First-principles data

With PBEsol+DMFT, we obtain for Ga2CuIr2FeHf2 (#115) a largest persistent d-electron local moment in the paramagnet of 0.725 Bohr magnetons and a largest unscreened (instantaneous) d-shell local moment of 1.815 Bohr magnetons.
Calculations on a (110) film of MnRhTe (about 11 Å thick (on the ordered crystal's own axes), with Fe for the outermost Mn) with HSE06 yield a mean density of states in a window of roughly ±0.2 eV centred on EF of 0.233 states/eV per atom, a spin polarization around the Fermi energy of 89.07 % and a largest local spin magnetic moment μ_spin of 4.349 Bohr magnetons.
Calculations on the PtCoFe(11-20) surface (#187) (4.1 Å thin film) with rev-vdW-DF2+SOC yield a work function Φ of 5.06 eV.
Calculations on a neutral manganese vacancy defect (10-fold site) in Mn12La (#139) (calculated in a cell of 26 atoms) with PBEsol (remark: doubtful) yield a mean density of states in a window of roughly ±0.4 eV centred on EF of 1.341 states/eV per atom, a spin polarization around the Fermi energy of 0.13 %, a total spin magnetic moment of the cell of 7.615 Bohr magnetons and a largest local spin magnetic moment μ_spin of 1.776 Bohr magnetons.
With LDA, we obtain for a neutral Si vacancy (site 2 of 4) in Ge3Si7 (I-4m2) (50-atom cell, Si-rich) (remark: doubtful: it includes the strain energy of another functional's geometry) a defect formation enthalpy ΔHf of 4.01 eV.
Calculations on a neutral barium vacancy defect (site 2 of 3) in BiBa7Sb2O2 (#139) (24-atom simulation cell, with respect to the elemental phases) with r²SCAN+SOC (remark: doubtful: it includes the strain energy of another functional's geometry) yield a defect formation enthalpy ΔHf of 1.36 eV.
Calculations on MoNb2SnS8 (#156) with r2SCAN yield a mean density of states in a window of roughly ±0.4 eV centred on EF of 0.243 states/eV per atom, a spin polarization around the Fermi energy of -39.45 % and a largest local spin magnetic moment μ_spin of 0.483 Bohr magnetons.
Calculations on ScK3H6 (#12) with DD-RSH-CAM yield a calculated bandgap energy of 6.15 eV.
With PBEsol, we obtain for AlCo2Zr2 (#71) a mean density of states in a window of roughly ±0.2 eV centred on EF of 0.948 states/eV per atom.
Calculations on TaRhNi4 (F-43m) with PBEsol yield a mean density of states in a window of roughly ±0.4 eV centred on EF of 1.139 states/eV per atom.
Calculations on a neutral gallium vacancy defect (site 3 of 3) in Ga5InMg6 (#12) (calculated in a cell of 24 atoms) with LDA yield a mean density of states in a window of roughly ±0.4 eV centred on EF of 0.378 states/eV per atom.
Calculations on SnAlIr2Fe12 (#10) with TM (remark: doubtful: it includes the strain energy of another functional's geometry) yield a formation energy of -0.05 eV per atom.